Computed values

## Ta3Ru in P4/mmm
rev-vdW-DF2 results
density of states within about 0.2 eV of the Fermi level: 0.440 states/eV per atom
mean Fermi velocity: 5.555 10⁵ m/s